First-principles data

Compound; Symmetry; System; Functional; Remark; Result
monoclinic MgAg2SnSe4; C2, monoclinic; -; PBEsol; -; cell volume per atom 26.7 A^3/atom
cubic YbNi2; Fd-3m, cubic; neutral V(Yb), 24 atoms/cell; LDA; doubtful; N(E) within ~0.4 eV of EF 0.724 states/eV per atom
SrMg6La5; -; (001) film, about 8 Å thick ({110} on the underlying cubic axes); r²SCAN; -; electron work function 3.38 eV
tetragonal Mo6CoPt; P4/mmm, tetragonal; -; HSE06; -; N(E) within ~0.4 eV of EF 0.742 states/eV per atom
monoclinic Ba3Au4Cu2; C2/m, monoclinic; Li(Cu), 1 out of 6; r²SCAN; -; substitution energy E_sub -0.32 eV
cubic CaRhP; P213, cubic; -; PBEsol; -; cell volume per atom 19.2 A^3/atom
orthorhombic Nb2MoSiGe; Pmc21, orthorhombic; -; vdW-DF2; -; "N(E) within ~0.4 eV of EF 0.710 states/eV per atom; ΔE_mix vs. P4/mbm Nb2MoSi2 and P4/mbm Nb2MoGe2 2.272 meV/atom"
tetragonal FeNi6Zn; P4/mmm, tetragonal; -; r²SCAN; -; "N(E) within ~0.4 eV of EF 0.625 states/eV per atom; spin polarization P close to the Fermi level -49.39 %; maximum local spin moment 3.083 μ_B"